Calculated properties

formula & space group & functional & lowest optical phonon at the zone centre (negative if imaginary) [cm⁻¹] \\
\hline
Ba2SrCa & F-43m & PBEsol & 66.38 \\
ScAlN2 & C2/m & r2SCAN & 183.2 \\
Pd$_2$Cu$_2$Sn & I4mm, #107 & PBEsol & 86.84 \\
Pb$_2$NbO$_4$ & I4/mmm, #139 & r2SCAN & -54.56 \\